SiO₂(101) (α-cristobalite, single SiOH: 4.9 nm⁻²), surface O atom (bonded to Si, and to Si of the adsorbate; 0.1 Å above the adsorbate-free surface's top heavy atom) beside the adsorbed product of the step O-SiMe2(NMe2)* + H2O → O-SiMe(NMe2)(OH)* + CH4 (earlier: SiMe2(NMe2)2 binds at O-H and loses NMe2 as HNMe2), adsorbed at a surface density of 0.61 × 10¹⁴ per cm²
functional: HSE06 ΔSCF on r²SCAN+rVV10 geometries
remark: its lab check passed, but had no case like this; the product may have lower forms
O 1s BE (vs. E_vac of the adsorbate-free surface, one-point calibration to experiment): 537.75 eV
O 1s binding energy shift relative to the substrate peak: -0.21 eV

Si(100)-(2×1), with one OH and one H on each dimer, and every OH on the same side of the row, surface O atom (bonded to Si, and to C of the adsorbate; level with the adsorbate-free surface's top heavy atom) beside reacted CF2 (turned into CHF2 (with H from the slab, on O)), coverage 0.85 per nm²
functional: HSE06 ΔSCF on r²SCAN+rVV10 geometries
remark: other products may be lower
O 1s BE (vs. E_vac of the adsorbate-free surface, one-point calibration to experiment): 537.03 eV

TiN(100) (clean surface), O atom (in C5H9O2; bonded to C, and to Ti of the surface; one of 2 alike) of reacted tBuCOOH (split into C5H9O2 (on Ti) and H (on Ti)), adsorbed at a surface density of 0.86 × 10¹⁴ per cm²
functional: RPBE ΔSCF on r²SCAN+rVV10 geometries
remark: its lab check passed, but had no case like this; other products may be lower
EB(O 1s) (EF = 0, calibrated to one experimental line): 531.84 eV

OH-terminated amorphous HfO₂ (6.7 OH nm⁻²), surface O atom (bonded to 3 Hf; 3.9 Å below the adsorbate-free surface's top heavy atom) beside reacted F2 (split into 2 × F (on Hf)), adsorbed at a surface density of 0.84 × 10¹⁴ per cm²
functional: HSE06 ΔSCF on r²SCAN+rVV10 geometries
remark: its lab check passed, but had no case like this; one small patch, and a learned potential made the glass; other products may be lower
O 1s BE (vs. E_vac of the adsorbate-free surface, one-point calibration to experiment): 534.21 eV
O 1s binding energy shift relative to the substrate peak: -0.14 eV

bare amorphous InGaZnO4, O atom (in C5HF6O2; bonded to C, and to Zn of the surface) of reacted hexafluoroacetylacetone (enol) (split into C5HF6O2 (on In and Zn) and H (on O)), coverage 0.86 per nm²
functional: HSE06 ΔSCF on r²SCAN+rVV10 geometries
remark: its lab check passed, but had no case like this; one small patch, and a learned potential made the glass; other products may be lower
O 1s BE (vs. E_vac of the adsorbate-free surface, one-point calibration to experiment): 538.35 eV
O 1s binding energy shift relative to the substrate peak: 2.31 eV

hydroxylated wurtzite ZnO(0001) surface with 5.6 OH per nm² in bridge sites, surface O atom (bonded to H and Zn, and to Zn of the adsorbate; accepting an H bond from O; 0.6 Å above the adsorbate-free surface's top heavy atom) beside the adsorbed product of the step O-ZnEt* + O3 → O-Zn(CH2CH2-OOOH)* (earlier: ZnEt2 binds at O-H and loses Et as C2H6), adsorbed at a surface density of 0.92 × 10¹⁴ per cm²
functional: HSE06 ΔSCF on r²SCAN+rVV10 geometries
remark: its lab check passed, but had no case like this; the slab has an unscreened polarization field; the slab's own field lowers the top's lines by roughly 0.2 eV against the substrate's; the product may have lower forms
O 1s BE (vs. E_vac of the adsorbate-free surface, one-point calibration to experiment): 534.84 eV
O 1s binding energy shift relative to the substrate peak: 1.73 eV

pristine Mo(110), O atom (bonded to N, and to 2 Mo of the surface) of intact adsorbed NO, adsorbed at a surface density of 0.89 × 10¹⁴ per cm²
functional: RPBE ΔSCF on r²SCAN+rVV10 geometries
EB(O 1s) (EF = 0, calibrated to one experimental line): 531.38 eV

TiN(001)/m-ZrO₂(010)/TiN(001) (+5.5 O/nm²), O atom (bonded to 1 Al at 2.00 Å and 5 Ti at 2.23 to 2.38 Å; bonded to the added Al; in the electrode's outer plane) at Al on N's site (2.0 Å into the monoclinic ZrO2(010) from the electrode's outer plane) in a stack
functional: r²SCAN ΔSCF
remark: atoms' shifts narrowly missed their lab check; one small model of the interface; includes a wider rearrangement of the stack; atoms move off their sites; the oxide's binding energies are probably too high
EB(O 1s) relative to EF, calibrated to one measured peak: 530.90 eV

hydroxylated α-Al₂O₃(1-102) surface with 4.1 terminal and 4.1 bridging OH groups per nm², surface O atom (bonded to 4 Al; 3.5 Å below the surface's top heavy atom; O-Al 1.85 to 1.97 Å; one of 5 alike)
functional: HSE06 ΔSCF on r²SCAN+rVV10 geometries
O 1s core-electron binding energy (CEBE) relative to vacuum after calibration to a single measured line: 536.07 eV
O 1s binding energy shift relative to the substrate peak: 0.31 eV

bare Ge(100), with buckled dimers (p(2×2)), O atom (in ClMoO2; bonded to Mo) of the adsorbed product of the step MoO2Cl2 → MoO2Cl* + Cl*, coverage 0.78 per nm²
functional: PBEsol ΔSCF on r²SCAN+rVV10 geometries
remark: its lab check passed, but had no case like this; the product may have lower forms; less sure, as electrons probably drifted into a level that the hole pulls down
O 1s BE (vs. E_vac of the adsorbate-free surface, one-point calibration to experiment): 535.51 eV

AlN(0001) with 75% OH and 25% H₂O on the top-layer Al sites, surface O atom (bonded to H and Al; accepting an H bond from O, donating an H bond to Cl; level with the adsorbate-free surface's top heavy atom) beside intact adsorbed HfCl4, adsorbed at a surface density of 1.00 × 10¹⁴ per cm²
functional: PBEsol ΔSCF on r²SCAN+rVV10 geometries
remark: its lab check passed, but had no case like this; the slab has an unscreened polarization field; the surface is metastable, as it has a lower form; the slab's own field lowers the top's lines by roughly 0.55 eV against the substrate's; at best metastable, as a reacted form is lower; a bond of the surface opens
O 1s BE (vs. E_vac of the adsorbate-free surface, one-point calibration to experiment): 536.13 eV

MgO(100) (clean surface), surface O atom (bonded to 4 Mg, and to Si of the adsorbate; 0.5 Å above the adsorbate-free surface's top heavy atom) beside intact adsorbed SiH2Cl2, adsorbed at a surface density of 0.71 × 10¹⁴ per cm²
functional: PBEsol ΔSCF on r²SCAN+rVV10 geometries
remark: its lab check passed, but had no case like this; a bond of the surface opens
O 1s BE (vs. E_vac of the adsorbate-free surface, one-point calibration to experiment): 535.90 eV
O 1s binding energy shift relative to the substrate peak: 1.86 eV

amorphous HfO₂ sandwiched between TiN(001) electrodes with 5.2 additional O atoms/nm², added O atom (bonded to 2 Hf at 1.88 to 1.95 Å with an angle of 137°; 4.3 Å into the amorphous HfO2 from the electrode's outer plane) at interstitial O (4.3 Å into the amorphous HfO2 from the electrode's outer plane) in a stack
functional: PBEsol ΔSCF on r²SCAN geometries
remark: atoms' shifts narrowly missed their lab check; one small model of the interface; the stack has a lower, rebuilt form; includes a wider rearrangement of the stack; atoms move off their sites; the oxide's binding energies are probably too high
EB(O 1s) relative to EF, calibrated to one measured peak: 529.71 eV

pristine Ru(0001), O atom (in C5O5W; bonded to C; one of 3 alike) of reacted W(CO)6 (split into C5O5W (on Ru) and CO (on Ru)), adsorbed at a surface density of 0.99 × 10¹⁴ per cm²
functional: PBEsol ΔSCF on r²SCAN+rVV10 geometries
remark: its lab check passed, but had no case like this; other products may be lower
EB(O 1s) (EF = 0, calibrated to one experimental line): 532.08 eV

pristine W(110), O atom (in CO; bonded to C, and to W of the surface) of the adsorbed product of the step CoCp(CO)2 → Co(C5H5)(CO)* + CO*, adsorbed at a surface density of 0.88 × 10¹⁴ per cm²
functional: RPBE ΔSCF on r²SCAN+rVV10 geometries
remark: its lab check passed, but had no case like this; the product may have lower forms
EB(O 1s) (EF = 0, calibrated to one experimental line): 531.01 eV

gaseous hexafluoroacetylacetone (enol) (Hhfac), O atom (bonded to C; accepting an H bond from O), molecule in isolation
functional: PBEsol ΔSCF on r²SCAN+rVV10 geometries
O 1s core-electron binding energy (CEBE) relative to vacuum after calibration to a single measured line: 538.94 eV
XPS chemical shift of O 1s vs. O bonded to 2 H in H₂O(g): -0.96 eV

non-crystalline Al₂O₃ layer over a non-crystalline Si₃N₄ underlayer, mean line of the regular O atoms inside the amorphous Al2O3 in a stack
functional: HSE06 ΔSCF
remark: one small model of the interface
energy of the O 1s core level below the valence band maximum (VBM) of amorphous Si₃N₄, calibrated to a single measured line: 530.88 eV

amorphous Ta2O5 between TiN(001) electrodes with 5.2 more O per nm², O atom (bonded to 2 Ta at 1.81 to 2.03 Å with an angle of 132°; 3.7 Å into the amorphous Ta2O5 from the electrode's outer plane) in a stack
functional: PBEsol ΔSCF on r²SCAN geometries
remark: atoms' shifts narrowly missed their lab check; one small model of the interface; the oxide's binding energies are probably too high
EB(O 1s) relative to EF, calibrated to one measured peak: 530.04 eV

La₂O₃(0001) (hexagonal, hydroxylated, 10.0 OH/nm²), surface O atom (bonded to 3 La, and to Hf of the adsorbate; 0.9 Å below the adsorbate-free surface's top heavy atom) beside the adsorbed product of the step O-H* + HfCl4 → O-HfCl3* + HCl, adsorbed at a surface density of 0.83 × 10¹⁴ per cm²
functional: PBEsol ΔSCF on r²SCAN+rVV10 geometries
remark: its lab check passed, but had no case like this; one of several forms of this termination; the surface is metastable, as it has a lower form; the product may have lower forms; a little less sure, as it converged slowly
O 1s BE (vs. E_vac of the adsorbate-free surface, one-point calibration to experiment): 533.26 eV

amorphous SiO₂ capacitor with Mo(110) electrodes and 1.8 excess O atoms per nm², O atom (bonded to 2 Si at 1.62 to 1.72 Å and 1 Mo at 2.42 Å; 2.3 Å into the amorphous SiO2 from the electrode's outer plane) in a stack
functional: PBEsol ΔSCF on r²SCAN geometries
remark: atoms' shifts narrowly missed their lab check; one small model of the interface; the stack has a lower, rebuilt form; the oxide's binding energies are probably too high
EB(O 1s) relative to EF, calibrated to one measured peak: 532.37 eV

Ir(111)-(2×2) with 0.25 ML of O in fcc sites, surface O atom (bonded to Ir, and to C of the adsorbate; 0.8 Å above the adsorbate-free surface's top heavy atom) beside reacted EtCOOH (split into C3H5O (on Ir and O) and OH (on Ir)), adsorbed at a surface density of 0.98 × 10¹⁴ per cm²
functional: RPBE ΔSCF on r²SCAN+rVV10 geometries
remark: its lab check passed, but had no case like this; other products may be lower
EB(O 1s) (EF = 0, calibrated to one experimental line): 531.08 eV

hydroxylated monoclinic ZrO₂ (-111) facet with 4.5 μ-OH groups per nm², surface O atom (bonded to 3 Zr, and to Hf of the adsorbate; 0.6 Å below the adsorbate-free surface's top heavy atom) beside reacted Hf(NEtMe)4 (turned into C12H33HfN4 (with H from the slab, on O and Zr)), adsorbed at a surface density of 0.75 × 10¹⁴ per cm²
functional: HSE06 ΔSCF on r²SCAN+rVV10 geometries
remark: its lab check passed, but had no case like this; other products may be lower
O 1s BE (vs. E_vac of the adsorbate-free surface, one-point calibration to experiment): 534.46 eV
O 1s binding energy shift relative to the substrate peak: -0.17 eV

pristine NiSi(010) in the Pnma setting with b as the smallest lattice parameter, O atom (bonded to C, and to Si of the surface) of intact adsorbed acetone, adsorbed at a surface density of 0.89 × 10¹⁴ per cm²
functional: PBEsol ΔSCF on r²SCAN+rVV10 geometries
remark: its lab check passed, but had no case like this; the thin slab distorts; the surface is metastable, as it has a lower form
EB(O 1s) (EF = 0, calibrated to one experimental line): 531.07 eV

hydroxylated anatase TiO₂(001) slab with 4.7 terminally bound OH per nm² of surface, surface O atom (bonded to H and Ti, and to Ti of the adsorbate; 0.3 Å above the adsorbate-free surface's top heavy atom) beside the adsorbed product of the step O-H* + O-Ti(NMe2)3* → (O)2Ti(NMe2)2* + HNMe2 (earlier: Ti(NMe2)4 binds at O-H and loses NMe2 as HNMe2), adsorbed at a surface density of 0.78 × 10¹⁴ per cm²
functional: r²SCAN ΔSCF on r²SCAN+rVV10 geometries
remark: its lab check passed, but had no case like this; the real surface's full reconstruction is left out; the product may have lower forms
O 1s BE (vs. E_vac of the adsorbate-free surface, one-point calibration to experiment): 537.38 eV
O 1s binding energy shift relative to the substrate peak: 1.73 eV
initial-state term of ΔEB(O 1s) relative to the substrate line: 0.45 eV
final-state component of the O 1s CLS (referenced to the substrate line): 1.28 eV

a-HfO₂ and a-SiO₂ between two TiN(001) electrodes (+1.7 O/nm²), O atom (bonded to 3 Hf at 2.07 to 2.19 Å; 4.3 Å into the amorphous HfO2 from the electrode's outer plane) in a stack
functional: LAK ΔSCF on r²SCAN geometries
remark: atoms' shifts narrowly missed their lab check; one small model of the interface; the oxide's binding energies are probably too high
EB(O 1s) relative to EF, calibrated to one measured peak: 531.49 eV